Computed values

Calculations on the reaction [C6H15O3Si]* + Hf(NMe2)4 → NMe2* + [C6H15O3Si]Hf(NMe2)3* (Hf(NMe2)4 = tetrakis(dimethylamido)hafnium) at a full inhibitor layer of trimethoxy(propyl)silane (bound by Si(nPr)(OMe)3 → SiC6H15O3* + ½ H2; 1.9 per nm²) on clean Ru(0001) (1.57 nm² supercell) with optB88-vdW//r²SCAN+rVV10 (remark: not checked against measurements) yield a ΔE_rxn (separated reactants → adsorbed products) of -0.04 eV.

Calculations on CH3C(CH3)NH* dissociation to CH3C(CH3)N* + H* at the (321) surface of molybdenum with rev-vdW-DF2 (remark: not checked against measurements) yield a reaction energy with each species adsorbed separately of -0.74 eV.